DFT results

According to PBEsol+D3, wurtzite SiC ([11̄00] axis strained uniaxially by +2.4%) has a strain energy per atom of 8.806 meV per atom and a uniaxial stress σ (positive in tension) of 11.23 GPa. According to GGA-PBEsol, Co1 Ni3 Sn4 (space group R3) has a lattice parameter a of 7.062 angstrom, a c-axis lattice parameter of 8.666 angstrom, a D_calc of 9.448 g/cm3 and a ⟨d_NN⟩ of 2.614 angstrom. According to r²SCAN, Pb5 S4 Se1 (space group C2/m) ((001) in-plane biaxial strain of +3%) has a largest S–ligand distance in the first coordination shell of 3.081 angstrom and a strain component in the direction normal to (001) of -2.114 %. At the LDA level, Cd1 Cu2 Pb1 (space group Fm3̄m) shows a calculated electronic band gap of 0.00 eV. At the HSE06@PBE level, ZnSn2GeO4 (space group Cm) shows a calculated smallest direct gap of 1.963 eV. At the r²SCAN+D3(BJ) level, Nb1 S2 Se6 W3 (space group P3m1) ((0001) in-plane biaxial strain of +3.6%) shows a strain component in the direction normal to (0001) of -1.262 %. According to GGA-PBEsol, Be2Cd4SeTe5 (space group Pmm2) (remark: doubtful) has an average high-frequency dielectric constant of 8.513 and a directionally averaged long-wavelength refractive index of 2.918. At the GGA-PBEsol level, TiTa (space group Cmmm) (+1.5% uniaxial strain along [100]) shows a largest Ta–ligand distance in the first coordination shell of 2.809 angstrom and a mean transverse strain ε_trans of -0.614 %. According to GGA-PBEsol, Al2 As1 Sb1 (space group Cm) (Cm configuration, 44% heteroatomic pairs) has a lattice parameter a of 21.78 angstrom, a unit-cell parameter b of 4.193 angstrom, a c-axis lattice parameter of 7.253 angstrom, a D_calc of 3.998 g/cm3, a ⟨d_NN⟩ of 2.527 angstrom and a β (conventional cell) of 109.4 degrees. According to GGA-PBEsol, a nanosheet of Hf1 Pt1 Se3 Te1 (biaxial strain ε_∥ = +1.6%) (remark: doubtful) has a valence band maximum below the vacuum level of 4.65 eV. According to r²SCAN, Ba1 O6 S1 Sn1 (space group F4̄3m) has a lowest zone-centre optic mode frequency (negative when imaginary) of -136.1 cm^-1. At the GGA-PBEsol level, Ba2 Bi2 O2 Se3 (space group C2/m) ([010] axis strained uniaxially by -0.75%) (remark: doubtful) shows a direction-averaged hole mass m_h (harmonic mean) of 0.564 m0.